Computed values

At the PBEsol on r2SCAN geometries level, Ir migration by the vacancy mechanism in TiB2 [P6/mmm] (on Ti's site, paired with a vacancy of Ti) (remark: not checked against measurements; activation energies built on it missed their lab check) shows a barrier to migration parallel to the (001) plane of 5.75 eV, an upper bound on the migration barrier for three-dimensional diffusion of 9.11 eV and a highest transition-state energy among the impurity hops, referenced to the ground-state impurity–vacancy complex of 4.58 eV.